{"compound": "gas-phase dissociative electron attachment e⁻ + c-C4F7 → C4F6 (SMILES FC1(F)[C]C(F)(F)C1(F)F) + F⁻", "system": "parent molecule: heptafluorocyclobutyl radical", "method": "r2SCAN-D4//ωB97X-D3(BJ)", "remark": "not checked against measurements", "thermochemical threshold Eth(0 K) [eV]": 1.90}
{"compound": "gas-phase DEA reaction TaO(OH)₂ + e⁻ → Ta(OH)₂⁻ + O", "method": "PBE0-D3(BJ)//ωB97X-D3(BJ)", "remark": "not checked against measurements", "thermochemical threshold Eth(0 K) [eV]": 7.37}
{"compound": "gas-phase dissociative electron attachment e⁻ + Sn(O)Me2 → SnMe2⁻ + O", "method": "B2GP-PLYP-D3(BJ)//ωB97X-D3(BJ)", "remark": "not checked against measurements", "thermochemical threshold Eth(0 K) [eV]": 2.96}
{"compound": "gas-phase DEA reaction YI₂(OH) + e⁻ → YI(OH)⁻ + I", "method": "B2GP-PLYP-D3(BJ)//ωB97X-D3(BJ)", "remark": "not checked against measurements", "thermochemical threshold Eth(0 K) [eV]": 2.74}
{"compound": "gas-phase dissociative electron attachment e⁻ + V(NEtMe) → V + NEtMe⁻", "method": "PBE0-D3(BJ)//ωB97X-D3(BJ)", "remark": "not checked against measurements; a ground state's spin is unsure", "thermochemical threshold Eth(0 K) [eV]": 2.78}
{"compound": "ionizing collision of an electron with a free Si(O)HBr molecule producing SiOBr + H⁺ + 2e", "method": "CCSD(T)//ωB97X-D3(BJ)", "remark": "not checked against measurements", "thermochemical threshold Eth(0 K) [eV]": 17.09}
{"compound": "gas-phase dissociative ionization e⁻ + AlMe(SMe) → Al(SMe) + CH3⁺ + 2 e⁻", "method": "CCSD(T)//ωB97X-D3(BJ)", "remark": "not checked against measurements", "thermochemical threshold Eth(0 K) [eV]": 11.50}
{"compound": "the gas-phase dissociative electron attachment e⁻ + Mo(CO)(PF3) → Mo(PF3)⁻ + CO", "method": "ωB97M-V//ωB97X-D3(BJ)", "remark": "not checked against measurements; a ground state's spin is unsure; spin-contaminated", "thermochemical threshold Eth(0 K) [eV]": 0.67}
{"compound": "gas-phase DEA reaction OsCl₄ + e⁻ → OsCl₃⁻ + Cl", "method": "r2SCAN-D4//ωB97X-D3(BJ)", "remark": "not checked against measurements; a ground state's spin is unsure", "thermochemical threshold Eth(0 K) [eV]": 0.34}
{"compound": "gas-phase dissociative ionization e⁻ + AlCl(OiPr) → AlCl + OiPr⁺ (rearranged) + 2 e⁻", "method": "r2SCAN-D4//ωB97X-D3(BJ)", "remark": "not checked against measurements", "thermochemical threshold Eth(0 K) [eV]": 8.69}
{"compound": "gas-phase dissociative electron attachment e⁻ + CoMe(CO)3 → Co(CO)3⁻ + CH3", "method": "ωB97M-V//ωB97X-D3(BJ)", "remark": "not checked against measurements; far from the other functionals; the double hybrid and the other functionals disagree; a ground state's spin is unsure", "thermochemical threshold Eth(0 K) [eV]": 0.33}
{"compound": "the gas-phase dissociative ionization e⁻ + Ga(NEtMe)2 → Ga(NEtMe) + NEtMe⁺ (rearranged) + 2 e⁻", "method": "ωB97M-V//ωB97X-D3(BJ)", "remark": "not checked against measurements", "thermochemical threshold Eth(0 K) [eV]": 6.13}
{"compound": "gas-phase dissociative ionization e⁻ + InH2(NHMe) → InH(NHMe) + H⁺ + 2 e⁻", "method": "B2GP-PLYP-D3(BJ)//ωB97X-D3(BJ)", "remark": "not checked against measurements", "thermochemical threshold Eth(0 K) [eV]": 16.55}
{"compound": "polar dissociation of an isolated Ru(CO)₃(PH₃) molecule to Ru(CO)₃⁻ and PH₃⁺ by electron impact", "method": "ωB97M-V//ωB97X-D3(BJ)", "remark": "not checked against measurements", "thermochemical threshold Eth(0 K) [eV]": 9.75}
{"compound": "electron-induced fragmentation of gas-phase BH into H⁺, a neutral boron atom and 2 outgoing electrons", "method": "r2SCAN-D4//ωB97X-D3(BJ)", "remark": "not checked against measurements", "thermochemical threshold Eth(0 K) [eV]": 16.90}
{"compound": "gas-phase dissociative ionization e⁻ + BH2(OMe) → BH(OMe) + H⁺ + 2 e⁻", "method": "CCSD(T)//ωB97X-D3(BJ)", "remark": "not checked against measurements", "thermochemical threshold Eth(0 K) [eV]": 18.04}
{"compound": "the gas-phase ion-pair formation e⁻ + AlH(PH3) → Al(PH3)⁺ + H⁻ + e⁻", "method": "PBE0-D3(BJ)//ωB97X-D3(BJ)", "remark": "not checked against measurements", "thermochemical threshold Eth(0 K) [eV]": 7.76}
{"compound": "gas-phase dissociative ionization e⁻ + As(iPr)Cl2 → AsCl2 + iPr⁺ + 2 e⁻", "method": "r2SCAN-D4//ωB97X-D3(BJ)", "remark": "not checked against measurements", "thermochemical threshold Eth(0 K) [eV]": 9.67}
{"compound": "gas-phase dissociative ionization e⁻ + SiH3(NEtMe) → SiH2(NEtMe) + H⁺ + 2 e⁻", "method": "PBE0-D3(BJ)//ωB97X-D3(BJ)", "remark": "not checked against measurements", "thermochemical threshold Eth(0 K) [eV]": 17.20}
{"compound": "gas-phase dissociative ionization e⁻ + CHCl=CHCl → CHClCCl + H⁺ + 2 e⁻", "system": "parent molecule: (Z)-1,2-dichloroethylene", "method": "CCSD(T)//ωB97X-D3(BJ)", "thermochemical threshold Eth(0 K) [eV]": 18.26}
{"compound": "the gas-phase dissociative ionization e⁻ + Ni(CO)2(OH2) → Ni(CO)(OH2) + CO⁺ + 2 e⁻", "method": "B2GP-PLYP-D3(BJ)//ωB97X-D3(BJ)", "remark": "not checked against measurements", "thermochemical threshold Eth(0 K) [eV]": 15.54}
{"compound": "the gas-phase dissociative ionization e⁻ + GaMe2(Me-amd) → GaMe2⁺ + Me-amd + 2 e⁻", "system": "Me-amd: N,N'-dimethylacetamidinato", "method": "PBE0-D3(BJ)//ωB97X-D3(BJ)", "remark": "not checked against measurements", "thermochemical threshold Eth(0 K) [eV]": 9.95}
{"compound": "gas-phase dissociative ionization e⁻ + HfCp2Br2 → HfCp2Br⁺ + Br + 2 e⁻", "method": "r2SCAN-D4//ωB97X-D3(BJ)", "remark": "not checked against measurements", "thermochemical threshold Eth(0 K) [eV]": 9.93}
{"compound": "gas-phase dissociative electron attachment e⁻ + GeMe2(vinyl) → GeMe(vinyl)⁻ + CH3", "method": "B2GP-PLYP-D3(BJ)//ωB97X-D3(BJ)", "remark": "not checked against measurements", "thermochemical threshold Eth(0 K) [eV]": 1.25}